According to r2SCAN, a-Si₀.₈₄Sr₀.₁₆O₀.₆₂N₀.₈₂ (remark: a learned potential made the glass) has a zero-frequency dielectric constant of 9.032. At the r2SCAN level, a-B₀.₃₇Si₀.₃₄Ba₀.₂₉O₁.₂₃N₀.₂ (remark: a learned potential made the glass) shows a zero-frequency dielectric constant of 7.973. At the r2SCAN level, a-ZrO₂-Ta₂O₅-HfO₂ (molar ratio 62.7:18.3:18.9) (remark: a learned potential made the glass) shows a zero-frequency dielectric constant of 21.624. According to r2SCAN, a-Hf₀.₆Y₀.₄O₀.₈₆N₀.₆₂ (remark: a learned potential made the glass) has a zero-frequency dielectric constant of 22.783. At the r2SCAN level, a-B₂O₃-BaO-SiO₂ (molar ratio 49.3:25.4:25.4) (remark: a learned potential made the glass) shows a zero-frequency dielectric constant of 6.568. According to r2SCAN, a-Si₀.₉₄Y₀.₀₆O₀.₃₁N₁.₁₁ (remark: a learned potential made the glass) has a zero-frequency dielectric constant of 8.190. According to r2SCAN, a-Al₀.₇₃La₀.₁₇Hf₀.₁O₀.₉₆N₀.₃₉ (remark: a learned potential made the glass) has a zero-frequency dielectric constant of 13.966. At the r2SCAN level, a-Zn₀.₆₂In₀.₃₈O₁.₁₉ (remark: a learned potential made the glass) shows a zero-frequency dielectric constant of 12.600. According to r2SCAN, a-SiO₂-Al₂O₃-B₂O₃ (molar ratio 81:12.5:6.5) (remark: a learned potential made the glass) has a zero-frequency dielectric constant of 4.302. At the r2SCAN level, a-BaO-Al₂O₃-HfO₂ (molar ratio 48.5:21.2:30.3) (remark: a learned potential made the glass) shows a zero-frequency dielectric constant of 12.840. At the r2SCAN level, amorphous Ti48La32Nb20 oxide (remark: a learned potential made the glass) shows a zero-frequency dielectric constant of 24.719. According to r2SCAN+rVV10, a-Se₆₅Te₂₇Ge₈ (remark: a learned potential made the glass) has a zero-frequency dielectric constant of 17.6.